First-principles data

[transition-state theory on optB88-vdW//r2SCAN+rVV10] bare TiN(100), reaction [C4H9S]* + ZrCl4 → Cl* + [C4H9S]ZrCl3 at a full inhibitor layer of butanethiol (bound by BuSH → C4H9S* + ½ H2; 5.6 per nm²), 1.78 nm² cell, gas at 10 Pa (remark: not checked against measurements; from a constrained structure, not a true saddle; the reference layer relaxed to a lower form; the top may be a constrained point on the way into the layer; with estimated vibrations): log10 of the surface reaction rate constant relative to the adsorbed state, k in s⁻¹, T = 250 °C = -15.9, log10 of the reaction probability per surface collision at 250 °C = -29.1
[transition-state theory on ωB97M-V//r2SCAN+rVV10] aminated monoclinic HfO2(001), with 3.8 bridging NH2 and 3.8 bridging OH per nm², reaction O-H* + HfCl4 → O-HfCl3* + HCl at a full inhibitor layer of butanethiol (bound by BuSH + NH2* → C4H9S* + NH3; 3.8 per nm²), 1.06 nm² cell, gas at 10 Pa (remark: not checked against measurements; from a constrained structure, not a true saddle; the slab has a lower form; the top is only an upper limit; the top may be a constrained point on the way into the layer; with estimated vibrations): log10 of the surface reaction rate constant relative to the adsorbed state, k in s⁻¹, T = 250 °C = 8.4, log10 of the reaction probability per surface collision at 250 °C = -5.3
[transition-state theory on rev-vdW-DF2//r2SCAN+rVV10] W(110) (clean surface), reaction Si(OH)(OtBu)3 → Si(OH)(OtBu)2* + OtBu* (Si(OH)(OtBu)3 = tris(tert-butoxy)(hydroxy)silane) at a full inhibitor layer of aniline (bound by aniline → C6H6N* + ½ H2; 2.7 per nm²), 1.48 nm² cell, gas at 10 Pa (remark: not checked against measurements; from a constrained structure, not a true saddle; with estimated vibrations): log10 of the surface reaction rate constant relative to the adsorbed state, k in s⁻¹, T = 250 °C = -46.0
[transition-state theory on optB88-vdW//r2SCAN+rVV10] Ru(101̄0) (clean surface), reaction MoO2Cl2 → MoO2Cl* + Cl* at a full inhibitor layer of aniline (bound by aniline → C6H6N* + ½ H2; 3.3 per nm²), 0.92 nm² cell, gas at 10 Pa (remark: not checked against measurements; an unconfirmed saddle; its electronic state is in doubt; r2SCAN+rVV10's magnetism here may be an artefact; the inhibitors move aside, over an unknown barrier; with estimated vibrations): log10 of the surface reaction rate constant relative to the adsorbed state, k in s⁻¹, T = 400 °C = 4.7